First-principles data

monoclinic TiSiO4 (C2) ((100) biaxial strain, ε = +1.5%) was studied in PBE, where its average volume per atom equals 19.3 A^3/atom.